Calculations on orthorhombic B2CoFeNi2 (Fmm2, #42) with LAK (remark: doubtful: it includes the strain energy of another functional's geometry) yield a mixing energy relative to FeNiB and CoNiB in the Fmmm structure of -25.15 meV/atom.